When HfO$_{2}$ [C2/m] is calculated with DFT (PBE), the calculated E$_{gap}$ is 4.87 eV. Experimentally, HfO2 (phase not stated) has a band gap of 5.8 eV (approximate).
When Mo$_{2}$TlScO$_{8}$ [P$\bar{3}$m1] (+1.2% strain applied along the [0001] axis) is calculated with DFT (PBEsol), the calculated E$_{gap}$ is 3.55 eV.
When Na2HgGeO4 [Pmm2] (at 1.5 GPa) is calculated with SCAN (remark: doubtful: so small a gap may close between the k-points), the calculated E$_{gap}$ is 0.02 eV.
When CuAu-ordered Ga$_{0.5}$Al$_{0.5}$N ([110]–[001] shear strain: +3%) is calculated with HSE06@PBE, the calculated E$_{gap}$ is 4.11 eV.